| Formula | Symmetry | System | lab value | Method | Remark | Result |
|---|---|---|---|---|---|---|
| MnSnTaS₆ | P3m1, trigonal | - | - | r²SCAN+rVV10 | - | V/N 20.3 Å³ per atom |
| Sn₃GeO₈ | P4̄m2, tetragonal | - | - | N12 | - | one-third of the trace of the high-frequency dielectric tensor 3.987; directionally averaged long-wavelength refractive index 1.997; Δn (ne − no) 0.017 |
| LaYGa₂Si₂ | P3̄m1, trigonal | - | - | DFT-PBEsol | - | elastic modulus C33 91.80 GPa; elastic modulus C44 76.38 GPa; direction-averaged Drude plasma frequency 2.905 eV; intraband plasma frequency ωp (E ∥ ab) 3.108 eV; unscreened plasma frequency along c 2.447 eV; product of resistivity and electron mean free path, averaged over directions 33.85 10⁻¹⁶ Ω m² |
| In₄AlN₂Sb₃ | R3m, rhombohedral | - | - | HISS | - | calculated bandgap energy 0.00 eV |
| MgCN2 | P63/mmc | - | - | DFT-PBEsol | - | V/N 10.8 Å³ per atom |
| Ta₁₀AgAu | C2/m, monoclinic | - | - | BEEF-vdW | - | V/N 18.2 Å³ per atom |
| Hf₂RuCu | Fm3̄m, cubic | -0.8% axial strain in the [110] direction | - | MS-PBEl | - | density of states N(E) averaged over approximately EF ± 0.2 eV 0.685 states/eV per atom; Fermi-surface average of vF 3.770 10⁵ m/s |
| La₂CoGe | R3m, rhombohedral | - | - | PET-OMat-S (machine-learned potential) | without LO-TO splitting | ω_max(Γ) 237 cm-1 |
| Rb₂PdAsP | P2₁/m, monoclinic | (001) in-plane biaxial strain of +1.2% | - | DD-RSH-CAM | - | calculated bandgap energy 1.95 eV |
| Y₄TiAl₅ | P4/mmm, tetragonal | - | - | DFT-HSE06 | - | net magnetic moment μ 0.11 μ_B/atom |
| Ti₂Ru₂CN | Imm2, orthorhombic | - | - | PET-OMAD-S (machine-learned potential) | - | lowest zone-center optical phonon frequency (negative if imaginary) 107.3 cm-1 |
| Ti₄Co₂AlGa₅ | I4mm, tetragonal | - | - | DFT-r2SCAN | - | V/N 14.2 Å³ per atom |
| zinc blende ZnS | - | (111) in-plane biaxial strain of -2% | unstrained ZnS (cubic, F-43m): refractive index = 2.35 (at 633 nm, bulk) | HSE06+BSE | - | n(589 nm) with excitonic effects 2.592 |
| Nb₈AsP₇ | Cmm2, orthorhombic | (010) in-plane biaxial strain of -0.8% | - | DFT-r2SCAN | - | distance from P to its farthest first-shell neighbor 2.560 Å; strain perpendicular to the (010) plane 0.646 % |
| K2AcYSe4 | P2/m | - | - | DFT-PBEsol | doubtful | CBM effective mass 0.52 m_e |
| InGeBi | Cm, monoclinic | - | - | DFT-HSE06 | - | V/N 25.8 Å³ per atom |
| TiTa2Ru | Immm | - | - | DFT-PBEsol | - | ρ(300 K) 9.9 μΩ cm |
| PtSi2 | Fm-3m | - | - | GAM | - | formation energy per atom -0.38 eV per atom |
| NiCu₂ | P3̄m1, trigonal | +1.5% axial strain in the [112̄0] direction | - | CHGNet 0.3.0 (machine-learned potential) | without LO-TO splitting | ω_max(Γ) 206 cm-1 |
| PtNi₅ | Cmmm, orthorhombic | - | - | DFT-r2SCAN | - | V/N 11.4 Å³ per atom |
| PtPdAgAl | P4mm, tetragonal | - | - | DFT-PBEsol | - | Debye characteristic temperature from elastic data 308.3 K |
| HgSiF6 | R-3 | - | - | PET-MAD-S 1.6 (machine-learned potential) | - | formation energy per atom -2.75 eV per atom |
| Nb2Ru | P-3m1 | at 4 GPa | - | DFT-r2SCAN | - | density of states N(E) averaged over approximately EF ± 0.2 eV 0.431 states/eV per atom |
| LuO2 | P-1 | on the lattice of LaO2 | - | PET-MAD-S 1.6 (machine-learned potential) | doubtful: a control may not isolate what it is meant to, or may not be quite as described; without LO-TO splitting | ω_max(Γ) 1012 cm-1 |
| stannite-type Ag₂ZnGeS₄ | - | - | band gap = 2.5 eV (tetragonal) | DFT-HSE06 | - | calculated bandgap energy 1.79 eV |
| Ca3Cd2P4 | C2/m | - | - | SevenNet-0 (machine-learned potential) | without LO-TO splitting | ω_max(Γ) 375 cm-1 |
| IrAsTe | P2₁3, cubic | - | - | DFT-r2SCAN | - | static dielectric constant 21.6 |
| LiZnAsO4 | I-4 | - | - | WC | doubtful: it includes the strain energy of another functional's geometry | formation energy per atom -1.54 eV per atom |
| Au₃Ag₂Sn | R32, rhombohedral | - | - | DFT-PBEsol | - | calculated bandgap energy 0.00 eV |
| In₂Ga₄AlP₇ | Imm2, orthorhombic | -2% axial strain in the [100] direction | - | DFT-r2SCAN | - | a-axis length 3.861 Å; b 3.944 Å; lattice parameter c 39.61 Å; mass density 4.142 g/cm^3; mean NN distance 2.395 Å; minimum first-shell distance around Ga 2.357 Å |
| CaAu2Ge2 | I4/mmm | on the lattice of CaPd2Ge2 | - | DFT-r2SCAN | - | product of resistivity and electron mean free path along the c direction 11.49 10⁻¹⁶ Ω m² |
| MgCu₂SiSeTe₃ | Cm, monoclinic | (001) in-plane biaxial strain of +2.25% | - | HISS | - | calculated bandgap energy 2.00 eV |